Q: What does DLPNO-CCSD(T)/CBS//B3LYP-D4 plus ωB97M-V/SMD solvation with no outer waters give for the aqueous equilibrium [AsO2(OH)2]⁻ + C2H5NO2 + H2O ⇌ [As(C2H4NO2)(OH)5]⁻ (ligand, in any protonation state: glycinate) (remark: not checked against measurements, and ωB97M-V/SMD's mean absolute error on binding constants is 8.1 log units)?
A: The log K value for the reaction at 25 °C is -14.5.

Q: What does PBE0-D3(BJ)/SMD//B3LYP-D4 with no outer waters give for the formation of [Ge(C₂O₄)₂(H₂O)₂] from [Ge(C₂O₄)(OH)₂(H₂O)₂] and C₂H₂O₄ in aqueous solution with release of 2 H₂O (ligand, in any protonation state: oxalate) (remark: not checked against measurements, and ωB97M-V/SMD's mean absolute error on binding constants is 8.1 log units)?
A: The log K value for the reaction at 25 °C is 3.5.